DFT results

KUS2 in R-3m, #166 by HSE06 hybrid DFT → calculated E_g (direct) 0.49 eV
YTiRuO6 in Pna21, #33 by HSE06 hybrid DFT → calculated E_g (direct) 2.38 eV
Y2Hf3N6 in C2/m, temperature: 300, mass of: Y, mass: 178.5 by Boltzmann equation in the hybrid HSE06, with Y's mass set to 178.5 → direction-averaged lattice thermal conductivity κ_lat at 300 K from the HSE06 phonon BTE with one element's atomic mass altered 3.97 W/(m K), lattice thermal conductivity along the most conductive direction at 300 K from the Boltzmann transport equation (HSE06, atomic mass of one element changed) 4.88 W/(m K), smallest principal value of the HSE06 BTE lattice thermal conductivity tensor at 300 K with the mass of one element artificially altered 3.50 W/(m K), lattice thermal conductivity anisotropy ratio κ_max/κ_min at 300 K (BTE, HSE06, one element's mass changed) 1.40, average κ_L without isotope scattering at 300 K (HSE06 BTE, one element's mass modified) 3.97 W/(m K), average fractional linewidth Γ/ω at T = 300 K from the HSE06 phonon BTE with a fictitious mass for one atomic species 2.94 %
BeB2CN4(010) slab in Pmn21, #31 by r2SCAN meta-GGA → ionisation energy 5.99 eV
Ca6LaPt3 in P63mc, #186 by r2SCAN meta-GGA → V/N 29.6 Å³ per atom
TaAu2 in I4/mmm by r²SCAN+rVV10 → ΔE_f 0.02 eV atom⁻¹
CaMgAl4C4 in P-3m1, #164 by r2SCAN meta-GGA → V/N 12.2 Å³ per atom
Sr2RuC18H18Cl6 in P-3 by HSE06 hybrid DFT → calculated E_g (direct) 2.61 eV, calculated band gap in the presence of spin-orbit coupling 2.53 eV
RbZnTiOF5 in Imma by PBE0 → calculated E_g (direct) 5.77 eV, ρ_calc 3.73 g/cc, energy above the convex hull of competing phases 35 meV per atom
BiAlSe2 in R-3m, #166 by r²SCAN+rVV10 → ρ_calc 6.59 g/cc, energy above the convex hull of competing phases 71 meV per atom, E_coh 3.60 eV atom⁻¹, DOS(E_F) 0.12 per eV per atom
NaMnF3(010) slab in Pnma, #62 by r²SCAN+U → surface energy per unit area 0.53 J/m^2
PtSnSe in Pca21, #29 by HSE06 hybrid DFT → calculated E_g (direct) 0.90 eV
Sr2CuTaO6 in C2/m by r²SCAN+U with independent particles and r²SCAN+U's gap → spread of the absorption onset energy E_onset between polarisations 0.02 eV, independent-particle electronic dielectric constant 8.20, α at λ = 589 nm 40.72 per μm
spinel CdAl2S4 in Fd-3m, #227 by r²SCAN+rVV10 → ΔE_f -1.16 eV atom⁻¹
SrCuScTe3 in Cmcm by r²SCAN+rVV10 → bulk elastic modulus 47 GPa
Ag3Mg2O3 in R-3m, #166 by r2SCAN meta-GGA → bulk elastic modulus 132 GPa
NaC6 in R-3m, #166 by r2SCAN meta-GGA → bulk elastic modulus 127 GPa
Hf5Mo3O(111) slab in P4/mmm, #123 by GGA-PBEsol (remark: perhaps lowered by a distortion) → surface energy per unit area 2.21 J/m^2
ScSbS3 in Pnma, #62, temperature: 300 by r²SCAN+rVV10 → κ_L along the highest-κ direction at 300 K (r2SCAN, BTE) 7.77 W/(m K), lattice contribution to the thermal conductivity at 300 K (directional average, single isotope per element, r2SCAN + BTE) 4.12 W/(m K), Γ_4ph/Γ_total of heat-carrying phonons at 300 K (r2SCAN, BTE) 5.2 %, r2SCAN BTE mean free path Λ_50 at 50% thermal conductivity accumulation at 300 K 38.1 nm, r2SCAN-BTE κ_l ∥ a at 300 K 2.93 W/(m K), κ_ph(300 K) parallel to b from the Peierls–Boltzmann equation at the r²SCAN level 7.77 W/(m K)
ordered Nb3Sn0.25Ge0.75(40-41) slab in R-3c, #167 by r2SCAN meta-GGA → surface energy per unit area 2.08 J/m^2
ScAsO4 in I41/amd, #141, temperature: 300 by Boltzmann equation in PET-MAD, on a structure that the potential relaxed and DFT didn't → off-diagonal share of the lattice thermal conductivity at 300 K in an MLIP-based BTE calculation 4.52 %, 4ph share of the total scattering rate of heat-carrying phonons at 300 K (phonon BTE with an ML potential) 6.3 %, MLIP-BTE mean free path Λ_50 at 50% thermal conductivity accumulation at 300 K 27.5 nm, phonon thermal conductivity along a at 300 K from the BTE with MLIP force constants 9.77 W/(m K), phononic thermal conductivity κ_ph parallel to the crystallographic b axis at 300 K from the BTE with a machine learning potential (MLP) 9.77 W/(m K), c-axis phonon thermal conductivity κ_ph at T = 300 K (Boltzmann transport equation, MLFF) 13.62 W/(m K)
Na4Li2GeSbS2 in Pm, #6 by r²SCAN, for the best-conducting or the mean polarisation → threshold energy for interband transitions to give ε″ = 1 (most conductive or averaged polarisation) 1.22 eV, lowest plasmon energy (best-conducting or mean polarization) 0.68 eV
CdTc2O8 in P-3m1, #164 by HSE06 hybrid DFT → N_v*K* for holes (HSE06) 6.1, HSE06 hole effective mass along the lightest direction 3.06 m_0, HSE06 hole effective mass along the heaviest direction 5.71 m_0, minimum vertical separation between the two highest valence bands near the VBM (HSE06) 0.00 eV, assured valence-band Fermi surface complexity factor N_v*K* from HSE06 3.7, assured valence-band density of states effective mass at the HSE06 level 7.17 m_0
ordered NaIn0.5Al0.5Ge2 in Cc, #9 by r²SCAN+rVV10 → shear modulus G 33 GPa, Young's modulus 81 GPa
MgF2 in Pbcn, (110) surface by r2SCAN meta-GGA → ionisation energy 9.03 eV
Hf5PtBi2 in I4/mcm, #140 by r²SCAN+rVV10 → ρ_calc 14.63 g/cc, energy above the convex hull of competing phases 52 meV per atom, E_coh 6.05 eV atom⁻¹, DOS(E_F) 0.85 per eV per atom
LiCu2Al in P63/mmc, #194 by r2SCAN meta-GGA → ρ_calc 4.86 g/cc, energy above the convex hull of competing phases 112 meV per atom, E_coh 3.34 eV atom⁻¹, DOS(E_F) 0.36 per eV per atom
Be2Si2C3 in I-4m2 by r2SCAN meta-GGA → magnetic moment per atom 0.00 μB/atom
Si by a fit to the RPA's screening (on r²SCAN's bands) → inverse range of the dielectric screening 1.23 Å⁻¹
CdTiN2 in Pna21, #33 by r2SCAN meta-GGA → V/N 13.9 Å³ per atom
TiSe2S in P21/m, #11, carriers: both by HSE06 with spin-orbit coupling where it matters, averaged at 300 K, over all directions → avg. m_h* at the HSE06 level 0.89 m_0
YAl2N3 in Cmc21, #36 by r2SCAN meta-GGA → ρ_calc 4.12 g/cc, energy above the convex hull of competing phases 99 meV per atom, E_coh 5.92 eV atom⁻¹